Calculated properties

## 4H-silicon carbide, F-B pair (F_i–B_C), ground-state configuration in each charge state
DD-r²SCAN results
remark: not checked against measurements
lowest principal value of the force dipole tensor at defect charge q = 0 (positive when it dilates the crystal): 12.8 eV
median of the three elastic dipole tensor eigenvalues for the defect with charge 0 (positive when the crystal tends to expand): 14.1 eV
largest principal value of the elastic dipole tensor in charge state 0 (positive for lattice expansion): 35.6 eV

## gas-phase reaction Ru2Cl4(CO)6 → Ru2Cl4(CO)5 + CO
a collision-limit estimate on ωB97M(2)//PBE0-D3(BJ) with Lindemann falloff results
remark: not checked against measurements
log k upper limit (base 10, k in s⁻¹) at 300 °C and 100 Pa N2: 6.8

## amorphous SiO2 surface bearing 4.1 OH groups per nm², inhibitor layer of 1,2-ethanedithiol (bound by ethanedithiol → C2H5S2* + H*, opening a bond of the surface), 1.45 nm² periodic slab model
optB88-vdW//r²SCAN+rVV10 results
remark: r2SCAN+rVV10 missed its lab check on layers' densities and losses; one patch of a glass that a learned potential made; sensitive to the site; the slab has a lower form; this layer may not form
number of molecules per unit area at saturation (until sites run out or further molecules gain over 1.3 eV less than the first): 3.4 molecules per nm²

## interstitial C in a stack of amorphous Al2O3 between Mo(110) electrodes, 1.3 Å from the electrode's outer plane at interface 1, 8.9×10¹³ per cm²
LAK results
remark: one site in one model; unstable Bader basins
electrons donated by the defect to the electrode (Bader): -1.04
Bader effective charge of the C atom (negative = electrons gained): -2.14 e

## the gas-phase dissociation Rh(acac)(C4H6) → Rh(acac) + 1,3-C4H6, acac: acetylacetonato, ligand: butadiene
B2GP-PLYP-D3(BJ)//ωB97X-D3(BJ) results
remark: not checked against measurements; a ground state's spin is unsure
energy required to break the bond at T = 0 K: 3.54 eV

## an adlayer of atomic Cl on Si/Ti-terminated Ti5Si3(0001), 1.44 nm² cell
harmonic free energies on optB88-vdW//rev-vdW-DF2 results
remark: not checked against measurements; rough, and ignores reactions; a lower bound, as no denser layer was counted
thermodynamic equilibrium coverage (T = 200 °C, p = 10 Pa Cl2): 11.1 per nm²
thermodynamic equilibrium coverage (T = 300 °C, p = 10 Pa Cl2): 8.3 per nm²
thermodynamic equilibrium coverage (T = 400 °C, p = 10 Pa Cl2): 8.3 per nm²

## gaseous Si(SiMe3)Cl3
PBE0-D3(BJ) results
Si-Si distance (centre to ligand): 2.339 Å
r(Si-Cl) between the central atom and the ligand: 2.055 Å
partial charge on the central Si from IAO population analysis: 0.83 e
q_Bader(Si), central atom: 1.68 e

## In-Ga-Zn oxide (amorphous, 2:2:1 metal atomic ratio), O atom (bonded to 1 In and 2 Ga at 1.86 to 2.14 Å), sample 6, generated by quenching, no defect introduced
r²SCAN with semicore states results
remark: such values missed their lab check; a learned potential made the glass
¹⁷O quadrupolar coupling constant C_Q: 3.37 MHz

## alpha-aluminum, diffusion of Al-site Ru via Al vacancies, path: the lowest for long-range travel
DFT-PBEsol results
remark: a rival form or path lies close; this method missed its lab check
lowest principal value of the elastic dipole difference, saddle point minus orientation-averaged ground state (positive = expansive): 4.1 eV
middle principal value of the elastic dipole difference between the transition state and the orientational average of the ground state, positive for expansion: 6.3 eV
max. principal value of the migration dipole tensor, transition state minus orientational average of the ground state (> 0 for expansion): 6.5 eV

## diffusion of the interstitial O along the Σ5 (310)[001] symmetric tilt grain boundary in CsCl-type IrAl
DFT-PBEsol results
remark: not checked against measurements
migration energy barrier in the [001] direction: 0.73 eV
migration energy barrier in the [1-30] direction: 3.32 eV
lowest activation energy for migration along the boundary minus that in the bulk: 0.44 eV
migration barrier in the easiest direction minus the bulk's, plus the segregation energy: -2.48 eV

## pristine molybdenum (110) substrate, Al atom (bonded to 3 C, and to 3 Mo of the surface) of intact adsorbed AlEt3, coverage 0.89 × 10¹⁴ cm⁻²
PBEsol ΔSCF on r²SCAN+rVV10 geometries results
remark: its lab check passed, but had no case like this; its calibration, in a metal, may not carry over; at best metastable, as a reacted form is lower
EB(Al 2p3/2) (EF = 0, calibrated to one experimental line): 71.98 eV

## Co(CH2CHCH2)* → Co(CH2CHCH)* + H* on CoSi2(111)
non-spin-polarized r²SCAN+rVV10//rev-vdW-DF2 results
remark: the same calculation in rev-vdW-DF2 missed its lab check; these minima needn't be the lowest
ETS − E_min, with min the local minimum just before the transition state: 1.181 eV
Ea,rev from the local minimum directly following the TS: 0.645 eV

## removal of CF3 from gaseous C2F5Cl to leave CF2Cl, parent molecule: chloropentafluoroethane
CCSD(T)//ωB97X-D3(BJ) results
remark: not checked against measurements
energy required to break the bond at T = 0 K: 4.01 eV

## polar orthorhombic (Pca21) HfO2 with Sr on 3.12% of the cation sites and compensating vacancies on 1.56% of the O sites, (001) film at 0% biaxial strain, one quasi-random Hf31SrO63 cell, uniform polarization reversal with the polar and spacer layers swapping roles
DFT-PBEsol results
remark: the same calculation in r2SCAN+rVV10 missed its lab check; real films switch at far lower fields
intrinsic coercive field from max. dE/dP along the path, forward switching: 19.6 MV/cm
homogeneous-switching coercive field from the path's steepest slope, backward: 12.9 MV/cm

## pristine β-Si3N4(0001), surface N atom (bonded to Si, and to W of the adsorbate; 0.1 Å below the adsorbate-free surface's top heavy atom) beside reacted WF6 (split into F4W (on N and Si) and 2 × F (on Si)), coverage 0.67 × 10¹⁴ cm⁻²
r²SCAN on r²SCAN+rVV10 geometries results
remark: the surface is metastable, as it has a lower form; other products may be lower; less sure, as electrons probably drifted into a level that the hole pulls down
Bader charge on core-ionised N, counting the hole's positive charge: -1.11 e

## diamond cubic silicon, In-Al pair (In_Si–Al_Si), ground-state configuration in each charge state
DD-r²SCAN results
remark: the pair may not be bound
minimum eigenvalue of the elastic dipole tensor P(q = -2), electron chemical potential at the VBM (positive for a defect that expands the host): 9.7 eV
intermediate principal value of the force dipole tensor (elastic dipole, positive for dilation of the crystal) in the -2 charge state, EF at the valence band top: 10.3 eV
maximum principal elastic dipole, charge -2, EF − E_VBM = 0 (positive for expansion): 10.3 eV

## wurtzite-structure AlN containing 25 at.% magnesium and 25 at.% hafnium relative to total cations, cell and ions relaxed to zero stress, single Al24Mg12Hf12N48 SQS cell
HSE06 on r²SCAN+rVV10 geometries results
remark: this method missed its lab check
calculated electronic band gap (counting any defect levels): 3.08 eV

## gas-phase dissociative ionization e⁻ + SnCl2(PMe3) → SnCl(PMe3) + Cl⁺ + 2 e⁻
B2GP-PLYP-D3(BJ)//ωB97X-D3(BJ) results
remark: not checked against measurements
Eth (thermochemical, 0 K): 16.88 eV

## isolated slab with 8 metal-atom layers built from bulk P21/c ZrO2 in the (111) orientation, 4 × (O → 2 F) per face per cell, cell area 49 Å²
one-shot HSE06 on r²SCAN+rVV10 orbitals and geometries results
remark: not checked against measurements; the k-mesh can miss a band edge
average ionization potential of the two surfaces: 10.54 eV
electron affinity averaged over both surfaces: 5.16 eV
calculated electronic band gap (counting any surface states): 5.39 eV

## rutile tin dioxide [P42/mnm], vacancy-F pair (V_Sn–F_O), charge -2, spin 1/2, about C1 symmetry, nucleus: Sn with 6 O at 2.02 to 2.08 Å, 2.07 Å from the atom with the most spin
PBEsol on HSE06 geometries results
Voronoi spin population of the atom: -0.006 electrons

## amorphous InGaZnO4 (cooled at 3 K/ps), O atom (bonded to 1 In, 1 Ga and 2 Zn; to 1 Ga and 2 Zn without the defect; 3.94 Å from the defect) at an O vacancy (charge 0; the missing O was bonded to 3 Ga; nearest metals Ga at 1.7 Å, Ga at 1.9 Å, Ga at 2.4 Å, Ga at 2.8 Å and Zn at 3.3 Å)
HSE06 on r²SCAN geometries results
remark: such values missed their lab check; a learned potential made the glass; the sign means little, as η is near 1
¹⁷O quadrupolar coupling constant C_Q: 2.27 MHz

## reaction 4 CuAl2(s) + [CuI]3(g) → AlI3(s) + 7 CuAl(s)
r²SCAN+rVV10//rev-vdW-DF2 results
remark: this method missed its lab check, putting depositions too far uphill
electronic contribution to the reaction energy: -5.38 eV
reaction free energy ΔG(T = 200 °C, pi = 1 bar for each gas): -4.24 eV
reaction free energy ΔG(T = 300 °C, pi = 1 bar for each gas): -4.02 eV
reaction free energy ΔG(T = 400 °C, pi = 1 bar for each gas): -3.80 eV

## SiI2N(C(CH3)(NCH(CH3)2))(CH(CH3)2)* → iPr-amd* + SiI2* on the Ni-terminated δ-Ni2Si(100) surface (axes b < a < c), iPr-amd: N,N'-diisopropylacetamidinate
r²SCAN+rVV10//rev-vdW-DF2 results
remark: not checked against measurements; a bond is so stretched that an adsorbate may be little more than its pieces
reaction energy relative to isolated adsorbed species, without coadsorbate interactions: -0.82 eV

## Zr(N(CH3)2)3 adsorbed on Si-terminated ZrSi2(021) (axes c < a < b)
r²SCAN+rVV10//rev-vdW-DF2 results
remark: the same calculation in rev-vdW-DF2 missed its lab check
formation energy relative to Zr(s), CH4(g), NH3(g) and H2(g): 2.55 eV